r²SCAN run on monoclinic TaNb3As4Se4 [C2] (remark: doubtful: the cell and its end members may not have kept one structure) finished: TaAsSe–NbAsSe mixing energy (Immm endmembers as reference) = -1.174 meV per atom